3C-silicon carbide (F-43m, No. 216), substitutional Sn on the C site, charge state +3, 3 unpaired electrons, free-carrier scattering neglected, defect concentration 1 × 10²⁰ cm⁻³ | HSE06 (partly with r2SCAN force constants) + T-matrix and Boltzmann transport (remark: the same calculation in r2SCAN missed its lab check on dopants that give free carriers; the defect's scattering is probably a little low; leaves out scattering by the defect's spin or reorientation; from a small supercell, whose images affect the defect strongly) | mean phonon-defect scattering rate (2 THz) 3.3 ns⁻¹ | mean phonon-defect scattering rate (3 THz) 730 ns⁻¹ | mean phonon-defect scattering rate (4 THz) 57 ns⁻¹ | mean phonon-defect scattering rate (6 THz) 49 ns⁻¹ | mean phonon-defect scattering rate (8 THz) 160 ns⁻¹ | mean phonon-defect scattering rate (12 THz) 150 ns⁻¹
monoclinic gallium oxide, substitutional Pb on the Ga site, octahedral Ga site, +1 charge state, free-carrier scattering neglected, defect concentration 1×10²⁰ cm⁻³ | PBEsol (partly with r2SCAN force constants) + T-matrix and Boltzmann transport (remark: the same calculation in r2SCAN missed its lab check on dopants that give free carriers; the defect's scattering is probably a little low) | mean phonon-defect scattering rate (1.5 THz) 7.8 ns⁻¹ | mean phonon-defect scattering rate (2 THz) 85 ns⁻¹ | mean phonon-defect scattering rate (3 THz) 88 ns⁻¹ | mean phonon-defect scattering rate (4 THz) 62 ns⁻¹ | mean phonon-defect scattering rate (6 THz) 66 ns⁻¹
rhombohedral indium gallium zinc oxide (R3m, No. 160), substitutional B on the O site, B_O in an ordered model, O site with 3 Ga / 1 Zn nearest neighbours, defect charge +3, B displaced from the lattice site, interstitial-plus-vacancy-like, phonon–free-carrier scattering omitted, 1×10²⁰ cm⁻³ | r2SCAN + T-matrix and Boltzmann transport (remark: this method missed its lab check on dopants that give free carriers; the defect's scattering is probably a little low; the real, disordered material conducts heat much less well; its structure depends on the supercell's size) | mean phonon-defect scattering rate (0.5 THz) 0.17 ns⁻¹ | mean phonon-defect scattering rate (1 THz) 3.1 ns⁻¹ | mean phonon-defect scattering rate (1.5 THz) 21 ns⁻¹ | mean phonon-defect scattering rate (2 THz) 81 ns⁻¹ | mean phonon-defect scattering rate (3 THz) 140 ns⁻¹ | mean phonon-defect scattering rate (4 THz) 160 ns⁻¹